Simulation summary

PBEsol on rescaled r²SCAN geometries (VASP) gives H_i at the (0001) double Shockley stacking fault (2SSF) of type (6,2) in carborundum (P6<sub>3</sub>mc) (4H polytype, Zhdanov numbers counted towards the Si face, charge +1) (remark: not checked against measurements; a relaxation didn't converge; the roomier sites of the hexagonal layers at the fault's edges weren't tried; uncertain by about 0.01 eV from the potential step across the fault) a ΔE<sub>seg</sub>, lowest-energy site close to the fault middle, measured from the energetically favoured side of the polar fault, negative when bound of 0.017 eV.
HSE06 on r²SCAN geometries gives an In atom (bonded to 6 O at 2.11 to 2.22 Å) in amorphous In-Ga oxide (In:Ga = 2:1) (defect-free, quenched sample 3) (remark: such values missed their lab check, which had only other elements; a learned potential made the glass) a ¹¹⁵In NQCC (C_Q) of 129 MHz.
DD-r²SCAN + one-dimensional multiphonon theory with HSE06 coupling gives a substitutional Te dopant paired with C in an interstitial position (Te<sub>Si</sub>–C<sub>i</sub>) in elemental silicon (net spin 0 μB at charge +2 and 1 μB at charge +1) (remark: the carrier changes its orbital on the way; such values missed their lab check badly, and real capture can be far faster) a hole-capture cross section of the +1 charge state at 300 K, direct multiphonon process of 2.7e-20 cm².
GGA-PBEsol predicts that wurtzite GaN with Be on 25% of the cation sites and Ge on 25% of the cation sites (stress-free, one quasi-random Ga24Be12Ge12N48 cell, uniform polarization reversal through the layered hexagonal structure) (remark: not checked against measurements) has a transition-state energy for polarization switching, relative to the initial polar state of 438.7 meV per formula unit, an energy difference between the reversed and initial states at fixed dopant positions of 7.5 meV per formula unit and a half of the polarisation reversal 2P_s along the c-axis of 142.7 μC/cm².
RPBE on rescaled r²SCAN geometries predicts that a free-standing 1.17 nm diameter [100] nanowire of OsAl (Pm-3m) (24 atoms per repeat, as Al12Os12, 300 K, current along the wire) (remark: not checked against measurements; functionals differ widely on its moments) has a ballistic Landauer conductance of 12.4 G₀, a Sharvin conductance per unit area of 0.868 ×10¹⁵ S/m², a (G<sub>bal</sub>/A)/(G<sub>bal</sub>/A)_bulk of 0.704, a σ/σ<sub>bulk</sub> in the constant relaxation time approximation with τ = τ<sub>bulk</sub> of 0.402 and a majority-spin fraction of the ballistic conductance of 48 %.
LAK on r²SCAN geometries gives an O atom (bonded to 3 Ga; 3.47 Å from the defect) at an O vacancy holding one H (charge +1; as H on metal; the missing O was bonded to 3 Ga; nearest metals Ga at 1.7 Å, Ga at 2.7 Å, Ga at 2.8 Å, Ga at 3.1 Å and Ga at 3.4 Å) in amorphous GaZnO_x (Ga/Zn = 5/1) (remark: such values missed their lab check; a learned potential made the glass) a C_Q(¹⁷O) of 4.31 MHz.
PBEsol + Kubo-Greenwood predicts that Ti randomly substituted for W in wolfram (Im-3m) (12.0 per 100 lattice sites, atoms at rest, averaged over directions) (remark: the extrapolation to zero broadening is over 20% unsure; spin-orbit coupling, which is left out, would probably raise it) has a residual electrical resistivity of 12.5 μΩ·cm and a ρ<sub>res</sub>/c (c = defect concentration) of 1.0 μΩ cm per % of sites.
optB88-vdW//rev-vdW-DF2 gives the reaction HCOOH* → CHOH* + O* on Mo(321) precovered with 1.2 PhEt per nm² (1.67 nm² cell, PhEt: ethylbenzene) (remark: the same calculation in rev-vdW-DF2 missed its lab check on clean surfaces' barriers; the clean surface's cell may differ in width) a transition-state destabilisation relative to the clean surface, both energies referenced to the gas (positive = less stable) of -0.16 eV.
RPBE on r²SCAN+rVV10 geometries gives the Mo(110)/wz-Al<sub>0.67</sub>Sc<sub>0.33</sub>N(0001)/Mo(110) heterostructure under short-circuit conditions (8 cation planes thick, ordered alloy with zigzag chains of the rarer cation, bcc Mo strained to fit the film, abrupt single-domain model, with Al in place of the metal of the electrode's first plane at its top interface, at the bottom electrode) (remark: the same calculation in r2SCAN+rVV10 missed its lab check; an electrode reconstructed; includes any change in the interface's bonding) an n-type SBH difference between polarization states (away from minus toward the electrode) of -0.40 eV.
ωB97X-D3(BJ) predicts that gaseous SbMe2(NiPr2)⁻ (doublet, anion of: (diisopropylamido)dimethylantimony) (remark: the ion is at best metastable) has a zero-point energy E<sub>ZP</sub> of 7.194 eV.
HISS gives H at a regular As–As bond near the interface of Al<sub>2</sub>O<sub>3</sub> on GaAs(001) with an As-terminated surface (1.0 Å into the GaAs from interface 1, the upper As-terminated (001) face of GaAs against Al2O3) (remark: one site in one model; a metastable level in HSE06; includes a wider rearrangement of the stack; the same calculation in HSE06 missed its lab check) an E(+1/0) − E<sub>V</sub>, with E<sub>V</sub> of GaAs of 0.50 eV.
GGA-PBEsol gives Hf<sub>0.25</sub>Zr<sub>0.75</sub>O<sub>2</sub>:Si (Pca2₁, Si on 3.12% of cation sites) (stress-free, one quasi-random Zr24Hf7SiO64 cell, uniform polarization reversal with oxygen crossing the cation planes, through Pbcm) (remark: not checked against measurements) a transition-state energy for polarization switching, relative to the initial polar state of 155.0 meV per formula unit, an energy difference between the reversed and initial states at fixed dopant positions of -0.4 meV per formula unit and a half of the polarisation reversal 2P_s along the c-axis of 72.2 μC/cm².
r²SCAN molecular dynamics gives one impact of a neutral 15 eV Ar atom on amorphous SiO<sub>2</sub> with 4.1 Si-CH<sub>3</sub> per nm² (incident along the normal, on a line that passes 0.98 Å from H 1.2 Å above the top and 1.54 Å from H 1.4 Å above the top, slab at 0 K) (remark: the total energy wasn't well conserved; one trajectory, not a mean; a learned potential made the glass) a final kinetic energy of the remaining atoms after 542 fs of 3.95 eV, a potential energy change at the end of the simulation (542 fs) of 3.27 eV and an E<sub>diss</sub> (damping into the surrounding solid, end of the 542 fs run) of 9.27 eV.
ωB97M-V/SMD//B3LYP-D4 with no outer waters gives the conversion of [Zr(OH)<sub>2</sub>(H<sub>2</sub>O)<sub>6</sub>]²⁺ to [Zr(C<sub>9</sub>H<sub>6</sub>NO)(OH)(H<sub>2</sub>O)<sub>4</sub>]²⁺ in water with uptake of one C<sub>9</sub>H<sub>7</sub>NO and loss of 3 H<sub>2</sub>O (ligand, in any protonation state: 8-hydroxyquinolinate) (remark: not checked against measurements, and ωB97M-V/SMD's mean absolute error on binding constants is 9.3 log units) a log K at 25 °C of 7.5 and a standard Gibbs free energy change for the reaction at 25 °C of -42.6 kJ mol⁻¹.
GGA-PBEsol predicts that the band of the rock of CH3 bonded to N (the 2nd highest in wavenumber of 3 such; 3 modes per cell) at the reacting site after the step O-H* + Hf(NMe2)4 → O-Hf(NMe2)3* + HNMe2 on β-Si<sub>3</sub>N<sub>4</sub>(0001) with 6.0 OH/nm² and 6.0 NH/nm² (1.5 nm² cell) (remark: such values missed their lab check in r2SCAN+rVV10; the product may have lower forms) has an intensity-weighted average harmonic wavenumber of 1104 1/cm.
r²SCAN on PBEsol geometries predicts that S randomly substituted for Al in scandium trialuminide (Pm-3m) (2.9 per 100 lattice sites, or 4% of the Al sites) has an approximate Sc share of the projected DOS at the Fermi level of 67 %, an approximate Al share of the projected DOS at the Fermi level of 30 % and an approximate S share of the projected DOS at the Fermi level of 3 %.
PBEsol ΔSCF on r²SCAN geometries predicts that an O atom (bonded to 2 Hf at 2.11 to 2.33 Å, 1 Zr at 2.21 Å and 1 La at 2.36 Å; bonded to the added La; 4.1 Å into the orthorhombic Hf0.5Zr0.5O2 from the electrode's outer plane that the polarization points away from) at La on Zr's site (2.9 Å into the orthorhombic Hf0.5Zr0.5O2 from the electrode's outer plane that the polarization points away from) in a stack of o-phase Hf<sub>0.5</sub>Zr<sub>0.5</sub>O<sub>2</sub> MIM stack (TiN(111) electrodes, O excess of 5.6 atoms nm⁻²) (remark: atoms' shifts narrowly missed their lab check; one small model of the interface; the oxide has a head-to-head domain wall; the oxide's binding energies are probably too high) has an O 1s BE (vs. E<sub>F</sub>, calibrated to one measured line) of 531.34 eV.
GGA-PBEsol predicts that a perfect crystal of fcc Ag (pulled normal to (111) at 0 K with the lateral lattice held and no shear, in its smallest cell, which allows no slip) (remark: not checked against measurements) has a σ<sub>ideal</sub> (peak normal tensile stress) of 15.4 GPa.
GGA-PBEsol predicts that randomly placed Al atoms on Y sites in Al3Y (P63/mmc) (6.2 per 100 lattice sites, or 25% of the Y sites) has a shortest Y–Y distance of 3.90 Å, a minimum Y–Al nearest-neighbor distance of 2.92 Å and a shortest Al–Al distance of 2.67 Å.
HSE predicts that an In atom occupying a Ga lattice site paired with a native N interstitial (In<sub>Ga</sub>–N<sub>i</sub>) in gallium mononitride (net spin 1 μB at charge 0 and 0 μB at charge -1) (remark: the pair isn't bound at some charges; such barriers missed their lab check, and real ones can be far lower) has a height of the crossing point above the initial-state minimum in the configuration coordinate diagram, electron capture at q = 0 of 0.03 eV, a Marcus electron-capture barrier, q = 0 of 0.03 eV, a classical barrier for hole capture at charge state -1 (configuration-coordinate diagram) of 1.51 eV and a hole capture barrier from Marcus theory (initial charge state -1) of 0.94 eV.
harmonic transition-state theory on rev-vdW-DF2 gives SiH<sub>3</sub>SiH<sub>2</sub>_ad → SiH<sub>3</sub>_ad + SiH<sub>2</sub>_ad on O-precovered Mo<sub>3</sub>Si(110) (Si-term., 5.9 O_ad/nm²) (1.35 nm² cell) (remark: this method missed its lab check on clean surfaces' barriers; the layer rearranges into a higher form than its reference, and a lower one may exist; an adsorbate has partly split) a log₁₀ of the forward rate constant k<sub>f</sub> (s⁻¹) at 200 °C of 8.8, a log₁₀ of the forward rate constant k<sub>f</sub> (s⁻¹) at 300 °C of 9.6 and a log₁₀ of the forward rate constant k<sub>f</sub> (s⁻¹) at 400 °C of 10.1.
r²SCAN predicts that a Be atom occupying a B lattice site paired with the N vacancy (BeB–VN) in h-boron nitride (P6<sub>3</sub>/mmc) (at the measured lattice, charge +2) has a Bader charge on a single B atom at 1.6 Å from the defect centre of 2.21 e, a Bader charge on a single N atom at 1.8 Å from the defect centre of -2.22 e, a Bader charge on a single N atom at 2.2 Å from the defect centre of -2.25 e, a Bader charge on a single B atom at 2.3 Å from the defect centre of 2.23 e, a Bader charge on a single N atom at 2.3 Å from the defect centre of -2.22 e and a Bader charge on a single B atom at 2.6 Å from the defect centre of 2.14 e.
r²SCAN gives an O atom (bonded to 1 In and 3 Zn; 2.48 Å from the defect) at interstitial H (charge -1; as H on metal; nearest metals Zn at 1.6 Å, Zn at 1.7 Å, Zn at 2.7 Å, In at 2.9 Å and Zn at 3.2 Å) in amorphous In-Zn oxide (In:Zn = 1:3) (remark: not checked against measurements; a learned potential made the glass; usually not the lowest form at this charge; includes a lasting rearrangement of the glass; without the cell's charged background, about 0.2 eV higher per unit of positive charge; with the core hole its sign may differ) an O 1s binding energy shift without final-state effects, relative to the O average in the defect-free film of -0.30 eV and an O 1s BE shift (initial state only, same atom, defective minus pristine) of -0.31 eV.
RPBE gives a single iridium adatom at the B-type step edge, with its triangular microfacet, on palladium (111) (remark: the same calculation in r2SCAN+rVV10 missed its lab check on barriers; the adatom is metastable, as it's lower once it enters or rearranges the surface; the slab's magnetism may be an artefact) a terrace hopping barrier, upper terrace of 0.066 eV, an edge-diffusion activation barrier at the lower step edge (hop mechanism) of 0.588 eV, a barrier for adatom descent by rolling over the step edge, from the upper-edge site of 0.586 eV, a saddle-point energy for hopping down the step relative to the terrace-diffusion saddle point of 0.532 eV, an activation energy for step descent via the exchange mechanism, starting at the upper edge of 0.028 eV and an ES barrier for descent by exchange, E<sub>saddle</sub>(step) − E<sub>saddle</sub>(terrace) of -0.026 eV.
RPBE//rev-vdW-DF2 gives AlF<sub>3</sub> adsorbed on the Al/Ru termination of RuAl(110) (remark: the same calculation in rev-vdW-DF2 missed its lab check) a binding energy to the surface (negative if bound) of -0.97 eV and an E<sub>f</sub> [reference phases: Al(s), HF(g), H<sub>2</sub>(g)] of -4.48 eV.
rev-vdW-DF2//r²SCAN+rVV10 predicts that the reaction TiCl4 → TiCl3* + Cl* (dissociative adsorption) on unpassivated InP(110) surface (1.47 nm² cell) (remark: not checked against measurements) has a reactant adsorption energy (negative if bound) of -0.99 eV and a product energy referenced to the separated reactants of -1.05 eV.
r²SCAN with HSE06 band edges gives an Ag atom occupying an Al lattice site (AgAl) in Y<sub>3</sub>Al<sub>5</sub>O<sub>12</sub> garnet (on the 16a site with 6 O neighbours at a mean 1.92 Å, in the growth that favours it most, with chemical potentials relative to the elements of 0 eV for Ag and -6.85 eV for Al) (remark: not checked against measurements) a formation energy in the +2 charge state with the Fermi level at the valence band maximum of 0.01 eV, a formation energy in the +1 charge state with the Fermi level at the valence band maximum of 1.07 eV, a formation energy in the 0 charge state with the Fermi level at the valence band maximum of 2.71 eV, a formation energy in the -1 charge state with the Fermi level at the valence band maximum of 5.63 eV, a formation energy in the -2 charge state with the Fermi level at the valence band maximum of 9.42 eV and a defect formation enthalpy with the Fermi energy at midgap of 2.51 eV.
r²SCAN ΔSCF on r²SCAN+rVV10 geometries predicts that a surface Ru atom (bonded to 9 Ru, and to Cl of the adsorbate; 1.2 Å below the adsorbate-free surface's top heavy atom; one of 3 alike) beside reacted SiMeCl3 (split into CH3ClSi (on O and Ru) and 2 × Cl (on Ru)) on O(2×2)/Ru(0001) surface with hcp-site O at 1/4 ML coverage (coverage 0.99 per nm²) (remark: its lab check passed, but had no case like this; other products may be lower) has a Ru 3d5/2 binding energy (referenced to the Fermi level, calibrated to one measured line) of 279.68 eV, a Ru 3d5/2 BE shift from the substrate signal of -0.31 eV, an initial-state term of ΔE<sub>B</sub>(Ru 3d5/2) relative to the substrate line of -0.23 eV and a Ru 3d5/2 final-state shift vs. the substrate line of -0.08 eV.
PBEsol ΔSCF on r²SCAN+rVV10 geometries predicts that an O atom (in C6H15O3Si; bonded to C and Si, and to Hf of the surface) of reacted Si(OEt)4 (split into C6H15O3Si (on Hf and O) and C2H5O (on Hf)) on HfO<sub>2</sub>(001) (monoclinic, fluorinated, bridging F: 7.6 nm⁻²) (coverage 0.95 per nm²) (remark: not checked against measurements; one of several forms of this termination; the surface is metastable, as it has a lower form; other products may be lower) has an O 1s binding energy minus that of O attached to C and Si in gas-phase Si(OC2H5)4 of 0.98 eV.
RPBE//r²SCAN+rVV10 gives the reaction Sc(Me2amd)3* → Sc vacancy + Sc(Me2amd)3(g) (Me2amd = N,N'-dimethylacetamidinate) at a top Sc atom (originally bonded to 6 F) on ScF3(100) at its sixfold site (1.62 nm² cell) (remark: not checked against measurements; a state may be metastable; includes a rearrangement of the surface; the vacancy's form may be peculiar to r2SCAN+rVV10) an energy to desorb the etch product of 0.76 eV.
BEEF-vdW on rev-vdW-DF2 geometries gives an ordered monolayer of the thiol C6H5F9S (R-SH → RS* + ½ H2, R = 1H,1H,2H,2H-perfluorohexyl) on bare Ta(110) (remark: not checked against measurements; a small difference, which magnifies errors) a differential reaction energy per molecule from 2.61 to 3.26 molecules/nm² (negative = favorable) of -3.5 eV and a differential reaction energy per molecule from 3.26 to 3.72 molecules/nm² (negative = favorable) of -1.4 eV.
GGA-PBEsol predicts that Ge randomly substituted for Cu in copper (Fm-3m) (12.0 per 100 lattice sites) has a typical nearest-neighbor distance d(Ge–Ge) of 2.83 Å, a typical interatomic distance from germanium to the closest copper atom of 2.49 Å and a typical nearest-neighbor distance d(Cu–Cu) of 2.51 Å.